Calculated properties

Ru(0001)-p(2×2)-O (θ = 1/4, hcp sites), surface Ru atom (bonded to 9 Ru, and to Si of the adsorbate; 1.2 Å below the adsorbate-free surface's top heavy atom) beside reacted SiCl4 (split into Cl2Si (on O and Ru) and 2 × Cl (on Ru)), surface coverage 0.99 nm⁻² / PBEsol ΔSCF on r2SCAN+rVV10 geometries (remark: its lab check passed, but had no case like this; other products may be lower) / core-level Ru 3d5/2 binding energy (from the Fermi level, calibrated to one measured line): 279.69 eV / core-level Ru 3d5/2 binding-energy shift (relative to the substrate's own line): -0.31 eV